an independent-particle absorption spectrum (r²SCAN+rVV10, shifted to HSE06's gap) gives InNaGeTe4 (I-4) a birefringence Δn at 589 nm of 0.157, a 589 nm refractive index of 3.33 and a calculated offset of the absorption edge above Eg of 0.66 eV.
an independent-particle absorption spectrum (r²SCAN+rVV10, shifted to HSE06's gap) predicts that Si3Cl4F4 (P1) has a birefringence Δn at 589 nm of 0.226, a 589 nm refractive index of 1.76 and a calculated offset of the absorption edge above Eg of 0.03 eV.
an independent-particle absorption spectrum (r²SCAN+rVV10, shifted to HSE06's gap) gives PtBr2F2 (Cmmm) a birefringence Δn at 589 nm of 1.029, a 589 nm refractive index of 2.64 and a calculated offset of the absorption edge above Eg of 0.81 eV.
an independent-particle absorption spectrum (r²SCAN+rVV10, shifted to HSE06's gap) gives Tc4O11F6 (P-1) a birefringence Δn at 589 nm of 0.294, a 589 nm refractive index of 2.28 and a calculated offset of the absorption edge above Eg of 0.38 eV.
an independent-particle absorption spectrum (r²SCAN, shifted to HSE06's gap) gives BaTiAs2O8 (C2/m) a birefringence Δn at 589 nm of 0.049, a 589 nm refractive index of 1.87 and a calculated offset of the absorption edge above Eg of 0.46 eV.
an independent-particle absorption spectrum (r²SCAN+rVV10, shifted to HSE06's gap) gives Sc6PtCl10 (P-1) a birefringence Δn at 589 nm of 0.841, a 589 nm refractive index of 2.27 and a calculated offset of the absorption edge above Eg of 0.16 eV.
an independent-particle absorption spectrum (r²SCAN, shifted to HSE06's gap) gives K4SeS (P4/mmm) a birefringence Δn at 589 nm of 0.002, a 589 nm refractive index of 1.85 and a calculated offset of the absorption edge above Eg of 0.19 eV.
an independent-particle absorption spectrum (r²SCAN+rVV10, shifted to HSE06's gap) gives PdSeO4 (C2/c) a birefringence Δn at 589 nm of 0.260, a 589 nm refractive index of 2.06 and a calculated offset of the absorption edge above Eg of 0.24 eV.